First-principles data

At the r2SCAN+rVV10 level, a Nb atom (bonded to 4 N) of gaseous (tert-butylimido)tris(diethylamido)niobium (Nb(NtBu)(NEt2)3) (isolated molecule) shows a length of the shortest niobium–nitrogen bond of 1.77 Å and a longest Nb-N bond distance of 2.02 Å. According to r2SCAN+rVV10, a Nb atom (bonded to 5 N) of gaseous pentakis(dimethylamido)niobium (Nb(NMe2)5) (isolated molecule) has a length of the shortest niobium–nitrogen bond of 1.99 Å and a longest Nb-N bond distance of 2.05 Å.